Computed values

* diamond cubic Si (Fd-3m), Au on Si's site next to N on Si's site, charge +1, spin 1/2, about C1 symmetry, nucleus: Si with 4 Si at 2.35 to 2.39 Å, 5.97 Å from the atom with the most spin: DD-PBE0 on HSE06 geometries Voronoi spin population of the atom 0.022 electrons